DFT results

HfZrO4 [Pc], C on O's site next to Y on Zr's site, polar orthorhombic phase, Hf and Zr in alternate (001) planes, charge +2, spin 1/2, on the O site with 2 Hf and 2 Zr at a mean 2.19 Å, about C1 symmetry, nucleus: Zr with 6 O at 2.06 to 2.19 Å and 1 C at 2.34 Å, 2.34 Å from the atom with the most spin by DD-PBE0 on HSE06 geometries (remark: the isotropic part lacks core polarization) => Zr-91 spin-dipolar hyperfine constant A_dip (A∥ = A_iso + 2A_dip) -5.25 MHz
monoclinic O₂Zr [P2₁/c, #14], Ca(Zr)–N(O) center, charge +2, spin 1/2, on the O site with 3 Zr at a mean 2.09 Å, about C1 symmetry, nucleus: Zr with 7 O at 2.04 to 2.49 Å, 3.41 Å from the atom with the most spin by r²SCAN on HSE06 geometries (remark: the isotropic part lacks core polarization; in a test radical the isotropic part was over 25% off the all-electron value) => Zr-91 spin-dipolar hyperfine constant A_dip (A∥ = A_iso + 2A_dip) -1.57 MHz